Crystal & Space group & Case & Method & Calculated band gap [eV] \\
\hline
MgCdZn2Se4 & P3m1 & - & DFT-PBEsol & 0.94 \\
aluminum tetraoxycarbide & Cmc21, orthorhombic & uniaxial strain ε = +1% along [010] & DFT-r2SCAN & 4.35 \\